Calculated properties

## diamond cubic Si [Fd-3m, cubic], Mn in an interstitial position, charge +2, spin 5/2, about Td symmetry, nucleus: Si with 4 Si at 2.35 to 2.36 Å, 4.54 Å from the atom with the most spin, mean of 12 alike
PBEsol on HSE06 geometries results
remark: the isotropic part lacks core polarization
isotropic ²⁹Si hyperfine coupling a: -1.40 MHz
axial ²⁹Si hyperfine coupling b (A∥ = a + 2b): -0.23 MHz